Computed values

compound, system, method, remark, minimum bond distance r_min(Ru–Ru) [Å], Ru-Ru bond length (max) [Å], interatomic distance of the Ru-C bond (substrate to adsorbate) [Å], Ru–Ru bond length to the adsorbate [Å]
uncovered (0001) face of ruthenium, "surface Ru atom (bonded to 9 Ru, and to C and Ru of the adsorbate; 0.2 Å above the adsorbate-free surface's top heavy atom; one of 2 alike) beside reacted RuCpEt(CO)2 (split into C8H10ORu (on Ru) and CO (on Ru)), adsorbed at a surface density of 0.99 × 10¹⁴ per cm²", r2SCAN+rVV10, other products may be lower, 2.61, 2.81, 2.05, 2.79